Calculated properties

crystal & symmetry & case & functional & result \\
\hline
HfNbSi₂C₄ & P3m1 & biaxial ε_∥ = -1.5%, (0001) plane & MACE-MPA-0 (machine-learned potential) & lowest zone-centre optic mode frequency (negative when imaginary) 33.32 cm-1 \\
CdHg₃O₄ & Pm & biaxial ε_∥ = +1%, (010) plane & HSE06+D3(BJ) & lowest zone-centre optic mode frequency (negative when imaginary) 27.53 cm-1 \\
NbO (niobium monoxide) & R3̄m & - & HSE06 & lowest zone-centre optic mode frequency (negative when imaginary) 284.8 cm-1 \\
MgZn₃Se₃Te & P3m1 & - & AM05 & lowest zone-centre optic mode frequency (negative when imaginary) 33.16 cm-1 \\
TlSiS3 & P-31m & +1.5% biaxial strain in the (0001) plane, other dimensions held & PET-OMAD-S+D3(BJ) (machine-learned potential) & lowest zone-centre optic mode frequency (negative when imaginary) 28.49 cm-1 \\
Zr₂O & P3̄m1 & - & PBEsol & lowest zone-centre optic mode frequency (negative when imaginary) 109.3 cm-1 \\
AgZnPO₄ (silver zinc phosphate) & I4̄ & - & PBEsol & lowest zone-centre optic mode frequency (negative when imaginary) 70.15 cm-1; orientationally averaged electronic relative permittivity ε_r,∞ 3.155; n_avg (long-wavelength limit, mean over directions) 1.776; birefringence n_∥ − n_⊥ relative to the optic axis -0.011 \\
NbRh & P4/mmm & +3.6% shear, axes [100] and [001] & PBEsol & lowest zone-centre optic mode frequency (negative when imaginary) 152.0 cm-1 \\
Zr₆WPt & I4/mmm & external pressure of 1.5 GPa & PET-OMAD-S (machine-learned potential) & lowest zone-centre optic mode frequency (negative when imaginary) 95.37 cm-1 \\
SrCaO₂ & I4₁/amd & uniaxial [110] strain of +3% & PBEsol & lowest zone-centre optic mode frequency (negative when imaginary) 123.8 cm-1; orientationally averaged electronic relative permittivity ε_r,∞ 3.865; n_avg (long-wavelength limit, mean over directions) 1.966 \\
BaSiN2 & I-42d & - & PET-OMat-S (machine-learned potential) & lowest zone-centre optic mode frequency (negative when imaginary) 98.55 cm-1 \\
Zr₃RhPd₂Al₃ & P6̄2m & - & PBEsol & lowest zone-centre optic mode frequency (negative when imaginary) 109.5 cm-1 \\